DFT results

We ran r²SCAN on He trapped at a vacancy of Si in Ni2Si (dinickel silicide) in Pnma (He next to 10 Ni) and found that its vibrational energy ħω of He in the fixed host (lowest of three modes) is 51 meV, its vibrational energy ħω of He in the fixed host (middle of three modes) is 55 meV and its vibrational energy ħω of He in the fixed host (highest of three modes) is 57 meV.